compound & symmetry & theory & result \\
\hline
Ti$_4$CrGa$_3$ & I4/mmm, No. 139 & r2SCAN & Drude plasma energy ħΩ_p 2.55 eV; √⟨v_F²⟩ 2.47 ×10⁵ m/s; ρλ 19.6 ×10⁻¹⁶ Ω m²; lowest Drude plasma frequency 2.35 eV; largest principal plasma frequency 2.65 eV; resistivity scaling figure of merit ρλ for the best axis 18.2 ×10⁻¹⁶ Ω m² \\
La$_4$Sc & I4/mmm, No. 139 & r2SCAN & Drude plasma energy ħΩ_p 3.36 eV; √⟨v_F²⟩ 3.65 ×10⁵ m/s; ρλ 16.9 ×10⁻¹⁶ Ω m²; lowest Drude plasma frequency 2.35 eV; largest principal plasma frequency 3.77 eV; resistivity scaling figure of merit ρλ for the best axis 13.7 ×10⁻¹⁶ Ω m² \\
Mg2Pd6Au & P42/mnm & r2SCAN & Drude plasma energy ħΩ_p 3.57 eV; √⟨v_F²⟩ 4.08 ×10⁵ m/s; ρλ 20.2 ×10⁻¹⁶ Ω m²; lowest Drude plasma frequency 2.61 eV; largest principal plasma frequency 3.97 eV; resistivity scaling figure of merit ρλ for the best axis 17.3 ×10⁻¹⁶ Ω m² \\
SrAu2Sn2 & P21/m & r2SCAN & Drude plasma energy ħΩ_p 5.02 eV; √⟨v_F²⟩ 7.98 ×10⁵ m/s; ρλ 16.2 ×10⁻¹⁶ Ω m²; lowest Drude plasma frequency 4.06 eV; largest principal plasma frequency 5.52 eV; resistivity scaling figure of merit ρλ for the best axis 13.5 ×10⁻¹⁶ Ω m² \\
LaPt$_2$GaSi & P4/nmm, No. 129 & r2SCAN & Drude plasma energy ħΩ_p 4.67 eV; √⟨v_F²⟩ 5.54 ×10⁵ m/s; ρλ 13.0 ×10⁻¹⁶ Ω m²; lowest Drude plasma frequency 2.75 eV; largest principal plasma frequency 5.38 eV; resistivity scaling figure of merit ρλ for the best axis 9.84 ×10⁻¹⁶ Ω m² \\
La$_3$Al$_2$Si$_2$ & Immm, No. 71 & r2SCAN & Drude plasma energy ħΩ_p 2.09 eV; √⟨v_F²⟩ 3.24 ×10⁵ m/s; ρλ 40.7 ×10⁻¹⁶ Ω m²; lowest Drude plasma frequency 0.90 eV; largest principal plasma frequency 3.15 eV; resistivity scaling figure of merit ρλ for the best axis 19.7 ×10⁻¹⁶ Ω m² \\
NiPt$_2$Au & R-3m, No. 166 & r2SCAN & Drude plasma energy ħΩ_p 6.94 eV; √⟨v_F²⟩ 7.29 ×10⁵ m/s; ρλ 7.90 ×10⁻¹⁶ Ω m²; lowest Drude plasma frequency 5.21 eV; largest principal plasma frequency 7.66 eV; resistivity scaling figure of merit ρλ for the best axis 6.35 ×10⁻¹⁶ Ω m² \\
Nb$_2$MoMn & Pmma, No. 51 & r2SCAN & Drude plasma energy ħΩ_p 4.10 eV; √⟨v_F²⟩ 4.34 ×10⁵ m/s; ρλ 14.1 ×10⁻¹⁶ Ω m²; lowest Drude plasma frequency 2.05 eV; largest principal plasma frequency 5.03 eV; resistivity scaling figure of merit ρλ for the best axis 9.23 ×10⁻¹⁶ Ω m² \\
TiAuZn$_2$ & F-43m, No. 216 & r2SCAN & Drude plasma energy ħΩ_p 4.35 eV; √⟨v_F²⟩ 4.95 ×10⁵ m/s; ρλ 13.2 ×10⁻¹⁶ Ω m² \\
Sc$_2$Mg$_3$Pt$_4$ & C2/m, No. 12 & r2SCAN & Drude plasma energy ħΩ_p 4.13 eV; √⟨v_F²⟩ 6.01 ×10⁵ m/s; ρλ 18.9 ×10⁻¹⁶ Ω m²; lowest Drude plasma frequency 3.15 eV; largest principal plasma frequency 5.24 eV; resistivity scaling figure of merit ρλ for the best axis 12.9 ×10⁻¹⁶ Ω m² \\
CsCr(PO$_4$)$_2$ & C2/m, No. 12 & r2SCAN+U & Drude plasma energy ħΩ_p 0.87 eV; √⟨v_F²⟩ 1.51 ×10⁵ m/s; ρλ 117 ×10⁻¹⁶ Ω m²; lowest Drude plasma frequency 0.11 eV; largest principal plasma frequency 1.44 eV; resistivity scaling figure of merit ρλ for the best axis 47.2 ×10⁻¹⁶ Ω m² \\
PdPt5Te12 & C2/m & r2SCAN+rVV10 & Drude plasma energy ħΩ_p 2.29 eV; √⟨v_F²⟩ 3.72 ×10⁵ m/s; ρλ 39.0 ×10⁻¹⁶ Ω m²; lowest Drude plasma frequency 2.16 eV; largest principal plasma frequency 2.37 eV; resistivity scaling figure of merit ρλ for the best axis 36.4 ×10⁻¹⁶ Ω m² \\